Calculated properties

compound	space group	functional	distance to the next valence band [eV]
francium thallium niobium sulfide FrTl$_{2}$NbS$_{4}$	I$\bar{4}$2m	r²SCAN+rVV10	0.17
cesium thallium chloride Cs$_{2}$TlCl$_{5}$	Pnma	r²SCAN+rVV10	0.00